RhSbS (Pca21) | r²SCAN | mean phonon frequency (Rh) 187 cm-1 | mean phonon frequency (Sb) 163 cm-1 | mean phonon frequency (S) 292 cm-1
ZnP<sub>2</sub>N<sub>4</sub> (R-3) | r²SCAN | mean phonon frequency (Zn) 199 cm-1 | mean phonon frequency (P) 582 cm-1 | mean phonon frequency (N) 668 cm-1
GdCuO3 (Pnma) | r²SCAN | mean phonon frequency (Gd) 133 cm-1 | mean phonon frequency (Cu) 269 cm-1 | mean phonon frequency (O) 419 cm-1
K(H<sub>3</sub>PO<sub>4</sub>)(H<sub>2</sub>PO<sub>4</sub>) (P2<sub>1</sub>/c) | r²SCAN | mean phonon frequency (K) 109 cm-1 | mean phonon frequency (H) 1541 cm-1 | mean phonon frequency (P) 624 cm-1 | mean phonon frequency (O) 498 cm-1
Ba<sub>3</sub>AlP<sub>3</sub> (Cmce) | r2SCAN+rVV10 | mean phonon frequency (Ba) 80 cm-1 | mean phonon frequency (Al) 293 cm-1 | mean phonon frequency (P) 210 cm-1
alpha-Hf<sub>2</sub>O(PO<sub>4</sub>)<sub>2</sub> | r²SCAN | mean phonon frequency (Hf) 165 cm-1 | mean phonon frequency (P) 659 cm-1 | mean phonon frequency (O) 514 cm-1
Cd<sub>4</sub>Te<sub>3</sub>S (Pmn2<sub>1</sub>) | r2SCAN+rVV10 | mean phonon frequency (Cd) 95 cm-1 | mean phonon frequency (Te) 108 cm-1 | mean phonon frequency (S) 242 cm-1
CaGeO<sub>3</sub> (I4<sub>1</sub>/a) | r²SCAN | mean phonon frequency (Ca) 234 cm-1 | mean phonon frequency (Ge) 288 cm-1 | mean phonon frequency (O) 461 cm-1
K<sub>3</sub>AsS<sub>3</sub> (P2<sub>1</sub>3) | r2SCAN+rVV10 | mean phonon frequency (K) 114 cm-1 | mean phonon frequency (As) 166 cm-1 | mean phonon frequency (S) 196 cm-1
HgO2 (C2/m) | r2SCAN+rVV10 | mean phonon frequency (Hg) 91 cm-1 | mean phonon frequency (O) 394 cm-1
RhOF (Pmmn) | r2SCAN+rVV10 | mean phonon frequency (Rh) 253 cm-1 | mean phonon frequency (O) 531 cm-1 | mean phonon frequency (F) 343 cm-1
AgCuSbO<sub>4</sub> (Imma) | r²SCAN | mean phonon frequency 328 cm-1 | Debye temperature of the mean phonon frequency 629 K | widest phonon gap 0 cm-1 | zero point energy 61.0 meV/atom | isochoric specific heat at 298 K 0.385 J/(g K)
Ta<sub>2</sub>Pt<sub>3</sub>S<sub>8</sub> (Pbam) | r²SCAN | mean phonon frequency (Pt) 128 cm-1 | mean phonon frequency (Ta) 150 cm-1 | mean phonon frequency (S) 301 cm-1
Cs<sub>2</sub>Pt<sub>3</sub>O<sub>8</sub> (C2/m) | r²SCAN | mean phonon frequency (Cs) 68 cm-1 | mean phonon frequency (Pt) 192 cm-1 | mean phonon frequency (O) 457 cm-1
BaSrAuP (F-43m) | r2SCAN+rVV10 | mean phonon frequency (Ba) 87 cm-1 | mean phonon frequency (Sr) 95 cm-1 | mean phonon frequency (Au) 50 cm-1 | mean phonon frequency (P) 170 cm-1
Mg3B7O13F (R3c) | r²SCAN | mean phonon frequency (Mg) 304 cm-1 | mean phonon frequency (B) 885 cm-1 | mean phonon frequency (O) 613 cm-1 | mean phonon frequency (F) 254 cm-1